{"formula": "low-density amorphous InGaZnO4 (5.24 g/cm³)", "case": "Ga atom (neighbours O at 1.81, 1.87 and 1.89 Å; nearest metal Zn at 3.01 Å; 1.7 Å from the defect) with the most spin in its sphere at an O vacancy (charge +1; the missing O was bonded to 2 Ga and 1 Zn; nearest metals Ga at 1.7 Å, Ga at 1.8 Å, Zn at 3.3 Å, Ga at 3.9 Å and In at 3.9 Å)", "xc": "LAK on r2SCAN geometries", "remark": "a learned potential made the glass; this form is never the stable one in HSE06", "l = 0 component of the spin population in the atom's PAW augmentation sphere [electrons]": 0.093, "p-projected spin density integrated over the atomic PAW sphere [electrons]": 0.094, "local d spin magnetization in the PAW sphere [electrons]": 0.003}